First-principles data

[LDA] ReSSe (space group P-1), +2% biaxial strain in the (001) plane, other dimensions held: hole mass (harmonic mean over directions) = 0.752 m_e
[PBEsol] K2BiSbF12 (space group Cmmm), +3% uniaxial strain along [100], other dimensions held (remark: doubtful): shortest distance from K to its first shell of neighbours = 2.635 Å, longest distance from K to its first shell of neighbours = 2.707 Å
[PBEsol] Pb3ZrNb2O9 (space group P4mm), +0.8% uniaxial strain along [001]: volume = 13.7 Å³ per atom
[PET-OMat-S (machine-learned potential)] ordered W0.75Mo0.25Si2 (space group C2/m): volume = 13.7 Å³ per atom